Computed values

Ta2PdS6 (space group C2/m), neutral S vacancy (site 1 of 3), 27-atom cell
functional: rev-vdW-DF2
DOS near E_F (about ±0.4 eV): 0.245 states/eV per atom

monoclinic HfVSe4 (space group P21/c)
functional: GGA-PBE
DOS near E_F (about ±0.4 eV): 0.450 states/eV per atom
spin polarization near the Fermi level: 70.98 %
maximum site-projected spin moment: 1.704 μB

tetragonal Ti2CN (space group P4/mmm), neutral Ti monovacancy (next to 4 C and 2 N), 32 atoms/cell
functional: GGA-PBEsol
DOS near E_F (about ±0.4 eV): 0.285 states/eV per atom

monoclinic LuZrPt3Au (space group Cm)
functional: GGA-PBE
DOS near E_F (about ±0.4 eV): 0.470 states/eV per atom

AuHg3S2 (space group Pmma)
functional: rSCAN
DOS near E_F (about ±0.4 eV): 0.336 states/eV per atom

C15 CaPd2 (space group Fd-3m), Ni substituting for Pd, 1 in 16
functional: GGA-PBE
DOS near E_F (about ±0.4 eV): 0.550 states/eV per atom

hexagonal TaSiC2 (space group P63mc), Al atom occupying a Si lattice site, 1 out of 8
functional: r²SCAN
DOS near E_F (about ±0.4 eV): 0.286 states/eV per atom

trigonal Hf4TaS6Te4 (space group P-3m1), neutral interstitial S, 45 atoms/cell
functional: r²SCAN+D3(BJ)
DOS near E_F (about ±0.4 eV): 0.388 states/eV per atom

monoclinic HfTa2Nb2C5 (space group Cm)
functional: GGA-PBE
DOS near E_F (about ±0.4 eV): 0.313 states/eV per atom

monoclinic GeSi5C5Sn (space group Cm)
functional: GGA-PBE
DOS near E_F (about ±0.4 eV): 0.093 states/eV per atom

trigonal WN (space group P-3m1), neutral interstitial H atom, 36 atoms/cell
functional: GGA-PBE
DOS near E_F (about ±0.4 eV): 0.408 states/eV per atom

dhcp Al (space group P63/mmc)
functional: PBE+rVV10L
DOS near E_F (about ±0.4 eV): 0.395 states/eV per atom

trigonal MoReS3Se (space group P3m1), neutral S on the Se site, 24 atoms/cell
functional: optB88-vdW
remark: doubtful: the cells may differ in a second way, such as a distortion that only some of them made, so their differences needn't come from the stated change
DOS near E_F (about ±0.4 eV): 0.241 states/eV per atom

rock-salt MnS
functional: GGA-PBE
remark: not the ground state
DOS near E_F (about ±0.4 eV): 0.539 states/eV per atom
spin polarization near the Fermi level: -5.24 %
maximum site-projected spin moment: 4.026 μB
measured: ordered moment 5 μB (α, for Mn, low temperature, neutron diffraction)

tetragonal LiTi2O4 (space group I41/amd)
functional: GGA-PBEsol
DOS near E_F (about ±0.4 eV): 0.349 states/eV per atom

orthorhombic TiTaSi4 (space group Amm2), Ge atom occupying a Si lattice site (site 3 of 4), 25% Ge substitution
functional: GGA-PBEsol
DOS near E_F (about ±0.4 eV): 0.432 states/eV per atom

monoclinic CdSn5O6 (space group Pm), N atom occupying an O lattice site (site 3 of 6), 16.7% N substitution
functional: DFT-LDA
DOS near E_F (about ±0.4 eV): 0.178 states/eV per atom

hexagonal ordered Ta0.4Nb0.6N (space group P-6m2), O atom occupying a N lattice site (site 3 of 3), 20% O substitution
functional: GGA-PBE
DOS near E_F (about ±0.4 eV): 0.280 states/eV per atom

Ta3AlC2 MAX phase
functional: LAK
DOS near E_F (about ±0.4 eV): 0.157 states/eV per atom

Nb3WO8 (space group C2/m)
functional: rSCAN
DOS near E_F (about ±0.4 eV): 0.426 states/eV per atom

rhombohedral Zr6CN3 (space group R3)
functional: DFT-LDA
DOS near E_F (about ±0.4 eV): 0.540 states/eV per atom

monoclinic VMo3Te8 (space group Pm)
functional: r²SCAN+D3(BJ)
DOS near E_F (about ±0.4 eV): 0.359 states/eV per atom

rhombohedral TiBiFeRuO6 (space group R3)
functional: GGA-PBEsol
DOS near E_F (about ±0.4 eV): 0.584 states/eV per atom
spin polarization near the Fermi level: -49.40 %
maximum site-projected spin moment: 3.575 μB
mixing energy relative to TiBiRu2O6 and TiBiFe2O6 in the R3 structure: -16.17 meV/atom

trigonal CSi3 (space group P3m1), neutral C monovacancy (site 2 of 2), biaxial ε_∥ = -0.5% on (0001), 32 atoms/cell
functional: GGA-PBEsol
remark: doubtful: a label or description may not fit the structure that was computed
DOS near E_F (about ±0.4 eV): 0.190 states/eV per atom